Calculated properties

| formula | space group | system | theory | remark | result |
|---|---|---|---|---|---|
| gaseous PdCp(allyl) | - | name: (allyl)(cyclopentadienyl)palladium | G0W0@ωB97X-D3(BJ)//ωB97X-D3(BJ) | not checked against measurements | electron binding energy of occupied level 19, numbered downward from the highest with degenerate levels taken together 22.0 eV; electron binding energy of occupied level 20, numbered downward from the highest with degenerate levels taken together 25.4 eV; electron binding energy of occupied level 21, numbered downward from the highest with degenerate levels taken together 26.5 eV |
| bond-breaking step IrCl3* → IrCl2* + Cl* on boron-precovered iridium (111), 21.3 B nm⁻² | - | slab cell with a surface area of 1.03 nm² | rev-vdW-DF2 | this method missed its lab check on clean surfaces' barriers; the barrier may be too high, as the path starts above the reactants' lowest state; the saddle has no imaginary mode on a rigid slab; the surface itself rearranges; the search may have missed a lower arrangement of the layer; the clean surface's value is doubtful | change in apparent activation energy relative to the clean surface, both measured from the gas phase -0.99 eV |
| polar orthorhombic HfO2 | Pca21, orthorhombic | F_{O}-Sc_{Hf} associate, lowest-energy structure taken separately for each charge | DFT (r2SCAN) | not checked against measurements | lowest principal value of the defect elastic dipole, q = -2, Fermi energy at the valence-band maximum (expansion positive) -0.2 eV; intermediate principal value of the elastic dipole tensor (positive = expansive) for charge state -2, Fermi level at the VBM 4.9 eV; elastic dipole tensor, max. principal value (q = -2, E_F at VBM, > 0 for expansion) 17.4 eV |
| the reaction hfac* + H2O* → Hhfac* + OH* on Rh(100) | - | Hhfac: hexafluoroacetylacetone (enol), hfac: hexafluoroacetylacetonate | harmonic transition-state theory on optB88-vdW//rev-vdW-DF2 | the same calculation in rev-vdW-DF2 missed its lab check on barriers; a lower minimum lies just before the saddle | 200 °C forward rate constant per site at unit coverages, log10(k/s⁻¹) 10.8; 300 °C forward rate constant per site at unit coverages, log10(k/s⁻¹) 10.8; 400 °C forward rate constant per site at unit coverages, log10(k/s⁻¹) 10.7 |
| CH3OH adsorbed on Mo(321) precovered with 1.2 PhEt per nm² | - | 1.67 nm² cell, PhEt: ethylbenzene | rev-vdW-DF2 | this method missed its lab check on clean surfaces; the clean surface's cell may differ in width | weakening of adsorption relative to the clean surface (positive if weaker) 0.12 eV |
| NiAl(100) slab with one I atom substituted at the Ni site 4.3 Å below its Al-terminated surface | - | - | BEEF-vdW on rescaled rev-vdW-DF2 geometries | the same calculation in rev-vdW-DF2 missed its lab check on pure metals; the clean slab may be magnetic | substitutional defect formation energy E_f (I source: gaseous HI − ½ H2, Ni sink: ferromagnetic solid Ni) 5.99 eV |
| SiH3CH3* → SiH2CH3* + H* on Co/Si-terminated CoSi(100) with 2.6 acac per nm² | - | 1.56 nm² cell, acac: acetylacetonate | harmonic transition-state theory on r2SCAN+rVV10//rev-vdW-DF2 | the same calculation in rev-vdW-DF2 missed its lab check on clean surfaces' barriers; any barrier to entering the layer is left out; the slab's lower magnetic state isn't used | log10 of the unblocked reaction probability per gas-surface encounter at 300 °C (no blocking by the layer) -0.8 |
| bare, unpassivated (110) GaAs | - | surface As atom (bonded to H and 3 Ga; 0.3 Å below the adsorbate-free surface's top heavy atom) beside the adsorbed product of the step NH3 → NH2* + H* (NH3 dissociates at a bond to H), coverage 0.74 × 10¹⁴ cm⁻² | PBEsol ΔSCF on r2SCAN+rVV10 geometries | its lab check passed, but had no case like this; its calibration, in a metal, may not carry over; the product may have lower forms | As 3d5/2 core ionization energy (relative to the vacuum level of the surface with no adsorbate, calibrated using one experimental peak) 46.29 eV |
| gaseous HfEt(NMe2)2 | - | name: bis(dimethylamido)(ethyl)hafnium | G0W0@ωB97X-D3(BJ)//ωB97X-D3(BJ) | not checked against measurements | electron binding energy of occupied level 1, numbered downward from the highest with degenerate levels taken together 5.8 eV; electron binding energy of occupied level 2, numbered downward from the highest with degenerate levels taken together 8.3 eV; electron binding energy of occupied level 3, numbered downward from the highest with degenerate levels taken together 8.6 eV; electron binding energy of occupied level 4, numbered downward from the highest with degenerate levels taken together 8.8 eV; electron binding energy of occupied level 5, numbered downward from the highest with degenerate levels taken together 11.0 eV; electron binding energy of occupied level 6, numbered downward from the highest with degenerate levels taken together 11.4 eV |
| oxygen interstitial near the interface between monoclinic HfO2(001) and amorphous SiO2 | - | 6.3 Å into the monoclinic HfO2 from interface 1, bonded to 3 Hf + 1 O at charge +2, bonded to 3 Hf at charge -2 | DFT (r2SCAN) | one site in one model; the defect moves or rebonds away from this site; its depth differs with its charge; the same calculation in HSE06 missed its lab check | 0/-2 transition energy with respect to the valence-band top of monoclinic HfO2 1.45 eV |
| Cu-doped ZnSe (F-43m, 6.25% of Zn sites substituted, 1.4×10²¹ cm⁻³) | - | neutral dopants in a periodic supercell, undoped r2SCAN lattice parameters, without SOC | HSE06 on r2SCAN geometries | not checked against measurements | Bloch spectral weight of the unfolded band at the Fermi level E_F 68 %; projection of the band onto Cu atoms at the Fermi surface 19 %; projected weight of the undoped band on the atom to be replaced, at the Fermi surface 1.2 % |
| amorphous In-Ga-Zn-O (In:Ga:Zn = 5:1:6) | - | Zn atom (bonded to 5 O; 2.81 Å from the defect) at an O vacancy with one H 2.7 Å away (charge -1; as H on metal; the missing O was bonded to 1 In and 3 Zn; the metals nearest to the vacant site are Zn at 1.6 Å, Zn at 1.8 Å, In at 2.0 Å, Zn at 2.2 Å and Zn at 3.1 Å) | LAK on r2SCAN geometries | such values missed their lab check; a learned potential made the glass; it may ionize in a larger cell; metals trap two of the electrons, and in HSE06 such forms are almost never as stable as charge +1 | ⁶⁷Zn C_Q 29.0 MHz |
| the reaction AlH(CH3)2* → AlH(CH3)* + CH3* on Al-terminated θ-CuAl2(001) precovered with 3.8 (Cp) per nm² | - | 1.83 nm² cell | harmonic transition-state theory on r2SCAN+rVV10//rev-vdW-DF2 | the same calculation in rev-vdW-DF2 missed its lab check on clean surfaces' barriers; the barrier may be far too high, as the path may not begin at the reactant's lowest pose; the saddle has no imaginary mode on a rigid slab; the surface itself rearranges; the layer rearranges into a higher form than its reference, and a lower one may exist; the search may have missed a lower arrangement of the layer | log10 of the unblocked reaction probability per gas-surface encounter at 300 °C (no blocking by the layer) -10.6 |
| single Sc-for-Si substitution 2.3 Å deep in the Mo/Si-terminated (110) slab of tetragonal MoSi2 | - | - | rev-vdW-DF2 | - | vertical offset of Sc above the highest atoms of the clean substrate -2.20 Å; off-center displacement of Sc 0.10 Å; nearest Sc–Si separation 2.66 Å; nearest Sc–Mo separation 2.66 Å; net charge on scandium (Bader partitioning) 1.27 e; largest atomic displacement in the host lattice 0.23 Å |
| zinc blende AlN with In on 8.33% of the cation sites and La on 8.33% of the cation sites | - | stress-free, one quasi-random Al40In4La4N48 cell | DFT-PBEsol | not checked against measurements | a 4.519 Å |
| the second transition state in the aqueous cleavage of the Si-Si bond of SiH(OH)-Si on an edge of a ten-atom cage cut from silicon and capped with H, as on a (100) face (a cluster model of silicon) by HF with H3O⁺ | - | 3 further explicit waters, etchant at 1 mol/L, its parts already together, associative path; at this point: Si-Si breaks and 2 H transfers | ωB97M-V/SMD//B3LYP-D4 | - | WBI of the Si–Si bond to the leaving group 0.12; central Si atomic charge (IAO) 1.25 e; IAO partial charge of the leaving silicon atom -0.41 e |
| monoclinic P21/c Hf0.5Zr0.5O2 doped with 6.25% Sn on the cation sites | - | on a (111) polar-phase template at -2% epitaxial strain, in its own energetically favored orientation, one Hf15Zr15Sn2O64 quasirandom configuration | r2SCAN+rVV10 | the monoclinic phase is strongly distorted | average Bader charge per Sn atom 2.61 e; average Bader charge per Hf atom 2.73 e; average Bader charge per Zr atom 2.69 e; average Bader charge per O atom -1.35 e |
| diffusion of the pair of substitutional S and a vacancy on Co sites in bulk fluorite CoSi2 | - | - | RPBE | not checked against measurements; a path might leave an antisite behind | migration barrier E_m 2.10 eV |
| tin-doped AlP (F-43m) with a dopant concentration of 3.8×10²⁰ atoms/cm³ (1.56% of the aluminum replaced) | - | neutral dopants in a periodic supercell, undoped r2SCAN lattice parameters, without SOC | LAK on r2SCAN geometries | the same calculation in HSE06 missed its lab check | optical effective mass m*_opt from rigidly filling the undoped host's conduction band with as many electrons 0.419 m0; unscreened plasma frequency ħω_p (rigid-band model of the undoped host, same electron density) 1.12 eV |
| Dy2O3 | Ia-3, cubic | As_{O} | DD-RSH-CAM | - | nearest-neighbour As–O distance, charge state +7 1.70 Å; distance of the As atom from the lattice site, charge +7 2.25 Å |
| MgO | Fm-3m | Li on Mg's site next to a vacancy of O, charge -1, atom: Mg with 5 O at 2.11 to 2.12 Å, 2.1 Å from the defect | r2SCAN ΔSCF | such values missed their lab check, which had only other elements; the frozen core may make Mg's shifts 10 to 20% too large | change in magnesium 2p binding energy from its perfect-crystal value -0.85 eV; initial-state contribution to the Mg 2p core-level shift relative to the perfect crystal -0.42 eV; final-state term of the Mg 2p CLS (referenced to the defect-free bulk) -0.43 eV |
| single-layer MoS2 with an amorphous Al2O3 overlayer | - | S atom (bonded to 1 S at 2.02 Å and 3 Mo at 2.39 to 2.40 Å; bonded to the added S; 1.4 Å into the monolayer MoS2 from the interface) at S on O's site (charge +2; 0.6 Å into the amorphous Al2O3 from the interface) in a stack | HSE06 ΔSCF on HSE06+D3(BJ) geometries | atoms' shifts narrowly missed their lab check; one small model of the interface; includes a wider rearrangement of the stack; atoms move off their sites | S 2p BE shift with respect to the mean line of pristine 1L MoS2 2.44 eV |
| gas-phase dissociative ionization e⁻ + SiBr(NMe2)2 → SiBr(NMe2) + NMe2⁺ (rearranged) + 2 e⁻ | - | - | r2SCAN-D4//ωB97X-D3(BJ) | not checked against measurements | thermochemical reaction threshold ΔE(0 K) 7.97 eV |
| beta-Ga2O3 | C2/m | interstitial H next to interstitial O, net spin 1 μB at charge 0 and 0 μB at charge -1, in a metastable form at charge 0 | DD-r2SCAN + one-dimensional multiphonon theory with HSE06 coupling | one charge is never the lowest (negative U); the carrier changes its orbital on the way; such values missed their lab check badly, and real capture can be far faster | electron capture cross-section σ_n at 300 K via direct multiphonon emission, defect charge q = 0 before capture 1.5e-15 cm² |
| 2H-CdSe (P6₃mc) with Cl substituting for 1.39% of the Se, 2.4×10²⁰ cm⁻³ | - | regular array of uncharged dopant atoms, r2SCAN+rVV10-optimized cell of the undoped host, spin-orbit effects omitted | DFT (r2SCAN) | the same calculation in HSE06 missed its lab check | height of the Fermi level above the valence band top 1.910 eV; optical band gap widening 0.881 eV; optical effective mass of electrons m*_opt 0.263 m0; Drude plasma frequency 1.13 eV |
| clean Ru(0001) single-crystal surface | - | ordered monolayer of the phosphonic acid C7H9O3P (R-PO(OH)2 → RPO3H* + ½ H2, R = benzyl) | rev-vdW-DF2 | this kind of calculation missed its lab check | optimal packing density among 3.17, 3.97 and 4.54 (lowest energy per molecule) 3.97 molecules/nm² |
| intermediate in the aqueous cleavage of the Si-Si bond of SiF3-Si(OH)3 (a cluster model of silicon) by OH⁻ | - | 3 further explicit waters, etchant at 1 mol/L, associative path; at this point: adduct | ωB97M-V/SMD//B3LYP-D4 | - | WBI of the Si–Si bond to the leaving group 0.80; central Si atomic charge (IAO) 1.54 e; IAO partial charge of the leaving silicon atom 1.44 e; Wiberg bond index of the newly formed Si–O bond 0.67 |
| wurtzite GaN | P63mc, hexagonal | Li_{Ga}-O_{N} associate, spin state with total moment 2 μB for defect charge +1 and 1 μB for defect charge 0 | hybrid DFT (HSE06) | - | donor level (0/+) above E_v 0.17 eV; donor level (0/+) below E_c 3.04 eV |
| COOH* → CO* + OH* on the Al/Cu-terminated η2-CuAl(001) surface, indexed with b < c < a | - | - | harmonic transition-state theory on rev-vdW-DF2 | this method missed its lab check on barriers | 200 °C forward rate constant, log10(k/s⁻¹) 7.2; 300 °C forward rate constant, log10(k/s⁻¹) 8.3; 400 °C forward rate constant, log10(k/s⁻¹) 9.0; log10(k_rev/s⁻¹) at 300 °C, per site at unit coverages 4.7 |
| polar o-HfO2 co-doped on the cation sublattice with Mg (3.12%) and Ta (6.25%) | - | no applied stress, Hf29Ta2MgO64 quasirandom supercell (one configuration), homogeneous reversal via polar-spacer layer interchange | DFT (LDA) | not checked against measurements | polarization reversal barrier 121.4 meV per formula unit; relative energy of the reversed state (initial state = 0, dopants not redistributed) -1.0 meV per formula unit; spontaneous polarization P_s (half the switched charge along c) 56.7 μC/cm2 |
| InAl3As4 | P-43m | F on As's site, an ordered alloy | hybrid DFT (HSE06) | - | nearest-neighbour F–Al distance, charge state +2 1.90 Å; distance of the F atom from the lattice site, charge +2 0.95 Å; nearest-neighbour F–Al distance, charge state 0 1.89 Å; distance of the F atom from the lattice site, charge 0 1.30 Å; nearest-neighbour F–Al distance, charge state -2 1.70 Å; distance of the F atom from the lattice site, charge -2 1.23 Å |
| W_3/β-Si3N4(0001) (bare surface) | - | most favorable adsorption geometry found, cluster unreacted with the surface | r2SCAN+rVV10 | this method missed its lab check; the intact adatom is only metastable; the surface is metastable, as it has a lower form | energy gain per atom on clustering of isolated adatoms (positive if clustering is favourable) 0.13 eV |